| compound | space group | case | theory | remark | result |
|---|---|---|---|---|---|
| silicon (Si) | Fd-3m, cubic | [100] tensile test under a steady hydrostatic tensile preload of 2 GPa, otherwise free to deform, stress and strain zeroed after preloading | r2SCAN | on a k-mesh that may miss the band edges | calculated band gap at 0% tensile strain 0.83 eV; calculated band gap at 1% tensile strain 0.77 eV; calculated band gap at 2.5% tensile strain 0.68 eV; calculated band gap at 5% tensile strain 0.54 eV; calculated band gap at 7.5% tensile strain 0.40 eV; calculated band gap at 10% tensile strain 0.27 eV |
| amorphous SiO₂ surface with an OH density of 4.1 nm⁻² | - | SnCl4 adsorbed, 1.45 nm² of surface per supercell | transition-state theory on optB88-vdW//r2SCAN+rVV10 | not checked against measurements; one patch of a glass that a learned potential made; the slab has a lower form | kB T² d ln k_des/dT for molecular desorption at 250 °C 0.76 eV; lg(k_des/s⁻¹), molecular desorption, T = 150 °C 7.2; lg(k_des/s⁻¹), molecular desorption, T = 250 °C 8.9; lg(k_des/s⁻¹), molecular desorption, T = 350 °C 10.1; lg(k_des/s⁻¹), molecular desorption, T = 450 °C 10.9 |